{"formula": "GeO₄Ti", "sg": "P2₁/c, #14", "case": "-1.5% [100] uniaxial strain", "xc": "HSEsol", "calculated band gap [eV]": 3.2}
{"formula": "Li₂NbO₆Ta", "sg": "R3, #146", "case": "at 6 gigapascals", "xc": "GGA-PBE", "remark": "doubtful: the result may have an error that comes from the set-up or the analysis", "electron effective mass m* [m_0]": 1.46}
{"formula": "PPb₅", "sg": "R32, #155", "xc": "GGA-PBE", "calculated band gap [eV]": 0.0}
{"formula": "GaIn₃O₆", "sg": "R3, #146", "case": "-1.6% (0001) biaxial strain", "xc": "GGA-PBE", "calculated minimum direct energy gap [eV]": 1.332}
{"formula": "CdZn2O3", "sg": "P63mc", "xc": "HSE06@PBE", "calculated band gap [eV]": 1.6}
{"formula": "I₂MgO₆", "sg": "P2₁, #4", "case": "applied [010]–[001] shear of +6.75%", "xc": "GGA-PBE", "remark": "doubtful", "hole conductivity effective mass (directional harmonic mean) [m_0]": 3.986}
{"formula": "GeIn₄O₈", "sg": "C2/m, #12", "xc": "MACE-MPA-0 (machine-learned potential)", "remark": "without LO-TO splitting", "highest-frequency Γ mode without LO–TO splitting [cm⁻¹]": 671}
{"formula": "CN₇Nb₈", "sg": "C2/m, #12", "case": "-1% [100] uniaxial strain", "xc": "r²SCAN", "a-axis lattice constant [Å]": 10.24, "unit-cell parameter b [Å]": 5.993, "unit cell dimension c [Å]": 7.555, "crystal density [g cm⁻³]": 8.314, "mean nearest-neighbour (NN) spacing [Å]": 2.199, "minimum first-shell distance around Nb [Å]": 2.198}
{"formula": "ScInAl2N4", "sg": "Pm", "case": "+0.5% biaxial strain in the (100) plane", "xc": "GGA-PBEsol", "volume per atom [Å^3/atom]": 12}
{"formula": "Hf₂O₆PbSr", "sg": "Amm2, #38", "case": "at the lattice parameters of BaSrHf₂O₆", "xc": "PBE0@PBE", "calculated minimum direct energy gap [eV]": 5.862}
{"formula": "WMo3S6Se2", "sg": "Pm", "case": "+0.5% uniaxial strain along [010]", "xc": "GFN1-xTB (tight binding)", "remark": "doubtful: it relaxed to a cell whose proportions differ from the given one's by over 8%", "hole conductivity effective mass (directional harmonic mean) [m_0]": 0.960, "strain energy [meV/atom]": 0.206, "uniaxial tensile stress (negative in compression) [GPa]": 0.737}
{"formula": "GePd₄V", "sg": "P-6m2, #187", "xc": "GGA-PBEsol", "volume per atom [Å^3/atom]": 14}
{"formula": "CSi₇", "sg": "I-42m, #121", "xc": "HSE06@PBE", "calculated band gap [eV]": 1.0}
{"formula": "FePdNi6", "sg": "P4/mmm", "case": "+1.5% biaxial strain in the (001) plane", "xc": "EAM (force field)", "volume per atom [Å^3/atom]": 12}
{"formula": "Ca2Mg4PBi3", "sg": "Cm", "xc": "PET-MAD-S 1.6+D3(BJ) (machine-learned potential)", "remark": "without LO-TO splitting", "highest-frequency Γ mode without LO–TO splitting [cm⁻¹]": 300}
{"formula": "HfNiSi₂", "sg": "P4/mmm, #123", "xc": "WC", "density of states N(E) averaged over approximately EF ± 0.2 eV [states/eV per atom]": 0.458, "⟨vF⟩ [10⁵ m/s]": 5.102}